First-principles data

[HSE06] an O vacancy with added NH near the interface of amorphous SiO2 on β-Ga2O3(-201), 1.0 Å into the β-Ga2O3 from interface 1 (remark: one site in one model; the passivant doesn't stay bonded at the defect; this method missed its lab check): Fermi contact coupling of 14N at the atom carrying the most spin, charge state +1 = 30.5 MHz
[HSE06] N-on-O substitutional defect near the amorphous Al2O3/amorphous InGa3Zn2O8 heterointerface, at a depth of 6.3 Å in amorphous InGa3Zn2O8 from interface 1, with 1 Ga, 2 In and 1 Zn nearest neighbors (remark: one site in one model; its depth differs with its charge; this method missed its lab check): Fermi contact coupling of 14N at the atom carrying the most spin, charge state +2 = 30.0 MHz
[HSE06] near-interface V_Ga, fully strained (pseudomorphic) Al0.25Ga0.75N on GaN(0001), d = 3.5 Å into Al0.25Ga0.75N from interface 2, (000-1) N-face of GaN abutting Al0.25Ga0.75N, NN: 4 N (remark: one site in one model; this method missed its lab check): Fermi contact coupling of 14N at the atom carrying the most spin, charge state 0 = 11.6 MHz
[HSE06] N on O's site near the interface of amorphous HfO2 on amorphous InGaZn4O7, 2.8 Å into the amorphous HfO2 from interface 2, at a site bonded to 3 Hf + 1 Zn (remark: one site in one model; this method missed its lab check): Fermi contact coupling of 14N at the atom carrying the most spin, charge state +4 = 40.9 MHz
[HSE06] N on O's site with added H near the interface of amorphous SiO2 on amorphous InGaZnO4 (model 2), 3.5 Å into the a-InGaZnO4 from interface 2 (remark: one site in one model; the passivant doesn't stay bonded at the defect; its depth differs with its charge; this method missed its lab check): Fermi contact coupling of 14N at the atom carrying the most spin, charge state +3 = 33.6 MHz
[HSE06] near-interface Ga vacancy, SiO2 on the polar faces of Al0.25Ga0.75N, 3.2 Å deep in Al0.25Ga0.75N, measured from interface 1 (metal-polar (0001) face of Al0.25Ga0.75N against SiO2), 4 N neighbours (remark: one site in one model; this method missed its lab check): Fermi contact coupling of 14N at the atom carrying the most spin, charge state 0 = 11.6 MHz
[HSE06] N-on-O substitutional defect near the amorphous Al2O3/amorphous InGaZn4O7 heterointerface, a-Al2O3 side, 0.0 Å from interface 1, local coordination 2 Al + 2 Zn (remark: one site in one model; this method missed its lab check): Fermi contact coupling of 14N at the atom carrying the most spin, charge state +2 = 37.3 MHz
[HSE06] N-on-O substitutional defect near the amorphous HfO2/amorphous InGa3Zn2O8 heterointerface, z = 1.1 Å into a-HfO2 (z = 0 at interface 1), bonding neighbors: 3 Hf (remark: one site in one model; this method missed its lab check): Fermi contact coupling of 14N at the atom carrying the most spin, charge state +2 = 28.9 MHz
[HSE06] near-interface Ga vacancy, Si3N4 on the polar faces of Al0.25Ga0.75N, 5.8 Å deep in Al0.25Ga0.75N, measured from interface 1 (metal-polar (0001) face of Al0.25Ga0.75N against Si3N4), 4 N neighbours (remark: one site in one model; this method missed its lab check): Fermi contact coupling of 14N at the atom carrying the most spin, charge state 0 = 12.2 MHz
[HSE06] Ga-site vacancy close to the HfO2/GaN(0001) interface, depth 4.2 Å in GaN, interface 2 = N-polar (000-1) GaN meeting HfO2, 4 N nearest neighbours (remark: one site in one model; this method missed its lab check): Fermi contact coupling of 14N at the atom carrying the most spin, charge state 0 = 12.0 MHz
[HSE06] N_O with added H near the a-Al2O3/a-InGaZnO4 interface, 0.6 Å into the a-InGaZnO4 from interface 2 (remark: one site in one model; the passivant doesn't stay bonded at the defect; this method missed its lab check): Fermi contact coupling of 14N at the atom carrying the most spin, charge state +4 = 21.2 MHz
[HSE06] O vacancy with 2 N in place of 2 O beside it near the interface of Al2O3 on cation-terminated In0.5Ga0.5As(001), 0.1 Å deep in In0.5Ga0.5As, from interface 1 at its cation-terminated top (001) face bordering Al2O3 (remark: one site in one model; this method missed its lab check): Fermi contact coupling of 14N at the atom carrying the most spin, charge state -1 = 32.8 MHz
[HSE06] N_O defect near the interface of SiO2 with the polar faces of GaN, 2.0 Å from interface 2 into the amorphous SiO2, N-polar (000-1) GaN/SiO2 interface, site with 1 Ga + 1 Si neighbours (remark: one site in one model; this method missed its lab check): Fermi contact coupling of 14N at the atom carrying the most spin, charge state +2 = 45.2 MHz
[HSE06] single oxygen vacancy flanked by 2 N that substitute for 2 O, near the interface of amorphous HfO2 on amorphous SiO2, 0.3 Å into the a-HfO2 from interface 1 (remark: one site in one model; involves a charge at which two N have bonded as N2 or its anion; this method missed its lab check): Fermi contact coupling of 14N at the atom carrying the most spin, charge state +3 = 18.0 MHz